Calculated properties

AlP (space group F-43m), Si on Al's site at the intrinsic stacking fault on (111), charge +1; HSE06 on r2SCAN geometries (VASP) (remark: not checked against measurements; uncertain by about 0.005 eV from the potential step across the fault); dopant segregation energy at the site closest to the fault plane, taken from the side of the polar fault with the lower dopant energy, negative values meaning segregation is favored 0.056 eV; dopant segregation energy at the most favorable site near the fault, taken from the side of the polar fault with the lower dopant energy, negative values meaning segregation is favored 0.009 eV
W (space group Im-3m, cubic), W-site S at the energy barrier top for 1/2[1-11] shear on (110); DFT-r2SCAN (remark: not checked against measurements; a lower structure may be missing); ΔE_seg (site adjacent to the fault plane, nearest position, negative = segregation favored) -1.407 eV; change in fault energy per 1% of sites, estimated for a dilute random solid solution -75.3 mJ/m²